First-principles data

F-containing a-Al2O3 after O → 2 F exchange at 3.6 O/nm² (rearranged structure), reaction O(surface) + 2 HF(g) → 2 F(surface) + H2O(g), 1.11 nm² cell by HSE06//r2SCAN+rVV10 (remark: not checked against measurements; a rebuilt layer, which a real surface needn't reach; one patch of a glass that a learned potential made) -> mean ΔE_rxn from 2.7 nm⁻² up to this coverage -0.85 eV
β-Ga2O3 (space group C2/m, No. 12), Ti–Zn defect pair (TiGa–ZnGa), charge +1, spin 1/2, on the Ga site with 4 O at a mean 1.84 Å and the Ga site with 6 O at a mean 2.00 Å, about C1 symmetry, nucleus: Ga with 4 O at 1.82 to 1.87 Å, 3.24 Å from the atom with the most spin by HSE06 hybrid DFT -> ∫(ρ↑ − ρ↓) dV over the atom's Voronoi cell -0.003 electrons, PAW-sphere s spin population of the atom -0.001 electrons, spin-up minus spin-down p occupation in the atom's PAW sphere -0.003 electrons, d-projected spin magnetization within the atom's PAW sphere 0.001 electrons
bilayer of ZrSSe (S-Zr-Se from the bottom) in AbC BaC stacking, sites lettered from the bottom, anions in capitals by HSE06 on r2SCAN+rVV10 geometries (remark: not checked against measurements) -> computed E_gap 1.38 eV
cyclo[CH(SiCl)CHCHCHCH]* → Cp(ads) + SiCl* on the Si/Ti-terminated (0001) surface of Ti5Si3 by optB88-vdW//rev-vdW-DF2 (remark: not checked against measurements; the program warned about an electronic state) -> energy change of the surface reaction, each species adsorbed on its own -1.07 eV